Computed values

When a neutral native Ca interstitial in Ca9In4N [P-1] (cell size N_atoms = 28) is calculated with HISS, the density of states within about 0.4 eV of the Fermi level is 0.552 states/eV per atom.

We ran rev-vdW-DF2 on a neutral S vacancy defect (site 4 of 4) in Hf2ZrTaS8 [P2/m] (pure-element reservoirs, 24-atom supercell) (remark: doubtful: it includes the strain energy of another functional's geometry) and found that its formation energy is 3.66 eV.

When Ga3Bi [P4mm] is calculated with r2SCAN, the density of states within about 0.4 eV of the Fermi level is 0.453 states/eV per atom.

When ScRu4Sn3 [I4/mmm] is calculated with r2SCAN, the lattice constant a is 4.513 Å, the lattice constant c is 12.76 Å, the density is 10.29 g/cm³, the mean distance to the nearest neighbour is 2.733 Å and the shortest distance between two atoms is 2.714 Å.